Simulation summary

harmonic transition-state theory on rev-vdW-DF2 gives the reaction CH3* + O* → CH2* + OH* on the Mo(110) surface (remark: this method missed its lab check on barriers) a log10 k_fwd (s⁻¹ per site, unit coverages) at 200 °C of -0.5, a log10 k_fwd (s⁻¹ per site, unit coverages) at 300 °C of 1.8, a log10 k_fwd (s⁻¹ per site, unit coverages) at 400 °C of 3.5 and a common logarithm of the rate constant of the back reaction in s⁻¹ per site, at 300 °C and unit coverages of 8.5.

harmonic transition-state theory on r2SCAN+rVV10//rev-vdW-DF2 gives CH3C(CH2)NH2_ads → CH2C(CH2)NH2_ads + H_ads on silicon-terminated NiSi2(111) (remark: the same calculation in rev-vdW-DF2 missed its lab check on barriers) a log10 of the rate constant of the forward reaction in s⁻¹ at 200 °C of 7.6, a log10 of the rate constant of the forward reaction in s⁻¹ at 300 °C of 8.4, a log10 of the rate constant of the forward reaction in s⁻¹ at 400 °C of 9.0, a common logarithm of the rate constant of the back reaction in s⁻¹ per site, at 300 °C and unit coverages of 5.4 and a log10 of the reactive sticking probability at 300 °C of 0.0.

harmonic transition-state theory on RPBE//rev-vdW-DF2 gives the reaction CH3C(C)CHC(C)CH* → CH3C(C)CHC(C)C* + H* on Ru(0001) a log10 of the rate constant of the forward reaction in s⁻¹ at 200 °C of 7.8, a log10 of the rate constant of the forward reaction in s⁻¹ at 300 °C of 8.7, a log10 of the rate constant of the forward reaction in s⁻¹ at 400 °C of 9.4 and a common logarithm of the rate constant of the back reaction in s⁻¹ per site, at 300 °C and unit coverages of 8.1.

harmonic transition-state theory on RPBE//rev-vdW-DF2 gives the surface reaction MoO2Br2_ad → MoO2Br_ad + Br_ad on Si-terminated MoSi2(112) (tetragonal phase) in the presence of 12.1 coadsorbed O per nm² (cell cross-section 1.24 nm^2) (remark: the surface itself rearranges; the layer rearranges into a higher form than its reference, and a lower one may exist; it may split as it lands; the layer has a lower arrangement that the search missed; may include a further rebuilding of the surface) a log10 of the rate constant of the forward reaction in s⁻¹ at 200 °C of -22.9, a log10 of the rate constant of the forward reaction in s⁻¹ at 300 °C of -17.1 and a log10 of the rate constant of the forward reaction in s⁻¹ at 400 °C of -13.0.

harmonic transition-state theory on optB88-vdW//rev-vdW-DF2 predicts that the Al(CH3)2Cl* + Ti(CH3)Cl3* ⟶ Al(CH3)2Cl2* + Ti(CH3)Cl2* step at the Al-terminated γ-TiAl (110) slab (remark: the same calculation in rev-vdW-DF2 missed its lab check on barriers; the saddle is only one stage's, and another may be higher; DFT didn't follow the whole path) has a log10 k_fwd (s⁻¹ per site, unit coverages) at 200 °C of 6.2, a log10 k_fwd (s⁻¹ per site, unit coverages) at 300 °C of 7.6, a log10 k_fwd (s⁻¹ per site, unit coverages) at 400 °C of 8.5 and a common logarithm of the rate constant of the back reaction in s⁻¹ per site, at 300 °C and unit coverages of 9.4.

harmonic transition-state theory on r2SCAN+rVV10//rev-vdW-DF2 gives the reaction Ir(acac)(CO)2* → Ir(CH3C(O)CC(CH3)O)(CO)2* + H* on Ir(111) precovered with 5.6 CO per nm² (1.61 nm² cell, acac: acetylacetonate) (remark: the same calculation in rev-vdW-DF2 missed its lab check on clean surfaces' barriers) a log10 of the rate constant of the forward reaction in s⁻¹ at 200 °C of 3.2, a log10 of the rate constant of the forward reaction in s⁻¹ at 300 °C of 4.8, a log10 of the rate constant of the forward reaction in s⁻¹ at 400 °C of 5.9, a common logarithm of the rate constant of the back reaction in s⁻¹ per site, at 300 °C and unit coverages of -1.1 and a log10(reaction probability per collision from the gas) at 300 °C, site blocking by the layer ignored of 0.0.

harmonic transition-state theory on r2SCAN+rVV10//rev-vdW-DF2 gives the SiH2Cl* → SiH2* + Cl* step on the Si-terminated RhSi(011) slab (MnP prototype, axes b < a < c) (remark: the same calculation in rev-vdW-DF2 missed its lab check on barriers) a log10 of the rate constant of the forward reaction in s⁻¹ at 200 °C of 11.6, a log10 of the rate constant of the forward reaction in s⁻¹ at 300 °C of 11.9, a log10 of the rate constant of the forward reaction in s⁻¹ at 400 °C of 12.0 and a common logarithm of the rate constant of the back reaction in s⁻¹ per site, at 300 °C and unit coverages of 9.9.

harmonic transition-state theory on rev-vdW-DF2 predicts that the surface reaction SiCl3N(CH3)2(ad) → N(CH3)2(ad) + SiCl3(ad) on Si-terminated TiSi2(021) (C49 phase, axis order a < c < b) (remark: this method missed its lab check on barriers; only an estimate, as no saddle converged) has a log10 of the rate constant of the forward reaction in s⁻¹ at 200 °C of -4.6, a log10 of the rate constant of the forward reaction in s⁻¹ at 300 °C of -1.6, a log10 of the rate constant of the forward reaction in s⁻¹ at 400 °C of 0.5, a common logarithm of the rate constant of the back reaction in s⁻¹ per site, at 300 °C and unit coverages of -7.9 and a log10 of the reactive sticking probability at 300 °C of -13.7.

harmonic transition-state theory on rev-vdW-DF2 predicts that the reaction PH2* → PH* + H* on Al/Ni-terminated NiAl(110) (remark: this method missed its lab check on barriers) has a log10 of the rate constant of the forward reaction in s⁻¹ at 200 °C of 11.3, a log10 of the rate constant of the forward reaction in s⁻¹ at 300 °C of 11.6, a log10 of the rate constant of the forward reaction in s⁻¹ at 400 °C of 11.9 and a common logarithm of the rate constant of the back reaction in s⁻¹ per site, at 300 °C and unit coverages of 6.4.

harmonic transition-state theory on r2SCAN+rVV10//rev-vdW-DF2 gives Al(CH3)2* + CoCl2* -> Al(CH3)2Cl* + CoCl* on Al/Co-terminated CoAl (110) (remark: the same calculation in rev-vdW-DF2 missed its lab check on barriers; the energy of spin polarization is rev-vdW-DF2's; the saddle has no imaginary mode on a rigid slab; close to its periodic image, so may depend on the cell's size; may be too high, as its change with spin is borrowed; a lower path, on which other bonds change too, may exist; the barrier may be too low, as DFT didn't follow the whole path; the slab's lower magnetic state isn't used) a log10 k_fwd (s⁻¹ per site, unit coverages) at 200 °C of 5.8, a log10 k_fwd (s⁻¹ per site, unit coverages) at 300 °C of 6.8 and a log10 k_fwd (s⁻¹ per site, unit coverages) at 400 °C of 7.5.

harmonic transition-state theory on rev-vdW-DF2 predicts that the reaction Ti(N(CH3)2)3(Cp)* + H* → Ti(N(CH3)2)2(Cp)* + HN(CH3)2* on Al-terminated Al3Ti(110) (remark: this method missed its lab check on barriers; a lower path, on which other bonds change too, may exist; only an estimate, as no saddle converged) has a log10 k_fwd (s⁻¹ per site, unit coverages) at 200 °C of -2.2, a log10 k_fwd (s⁻¹ per site, unit coverages) at 300 °C of 0.5, a log10 k_fwd (s⁻¹ per site, unit coverages) at 400 °C of 2.3 and a common logarithm of the rate constant of the back reaction in s⁻¹ per site, at 300 °C and unit coverages of -9.5.

harmonic transition-state theory on optB88-vdW//rev-vdW-DF2 gives SiHBr_ads → SiH_ads + Br_ads on silicon-terminated TaSi2(10-12) (remark: the same calculation in rev-vdW-DF2 missed its lab check on barriers; the surface itself rearranges) a log10 of the rate constant of the forward reaction in s⁻¹ at 200 °C of 6.5, a log10 of the rate constant of the forward reaction in s⁻¹ at 300 °C of 7.7 and a log10 of the rate constant of the forward reaction in s⁻¹ at 400 °C of 8.5.